Simulation summary

tetragonal BeCdHg2Te4 (space group I-4)
functional: DFT-r2SCAN
volume: 31.7 Å³/atom

orthorhombic Ti2GaSi3(010) (space group Amm2), 7.1 Å film
functional: DFT-r2SCAN
mean distance to the nearest neighbour: 2.520 Å
distance between the film's outermost nuclei: 5.701 Å
shortest distance between two atoms: 2.432 Å

orthorhombic perovskite ScAlO3, Hf on the Al site, 1 in 8
functional: optB88-vdW
net spin moment of the cell: 1 μB

tetragonal Pt2AuGa2(100) (space group P4/mbm), 11.1 Å film
functional: DFT-PBEsol
work function: 5.04 eV